pristine Mo(110) after an uptake of 14.3 H atoms nm⁻², recoil ejection of Mo from the surface, out-of-plane outward kick to Mo, recoil energy 8.582 eV, surface bonds 10 Mo-Mo and 3 Mo-H, 1.08 Å below the highest atom, 0.84 nm² cell, T 0 K, one MD run by r2SCAN molecular dynamics => kinetic energy of the Mo along the normal (at 13.97 fs) 7.32 eV, kinetic energy of the Mo along the normal (at 27.17 fs) 6.13 eV, kinetic energy of the Mo along the normal (at 42.57 fs) 4.90 eV, kinetic energy of the Mo along the normal (at 57.97 fs) 3.77 eV, kinetic energy of the Mo along the normal (at 77.77 fs) 2.54 eV, kinetic energy of the Mo along the normal (at 104.17 fs) 1.53 eV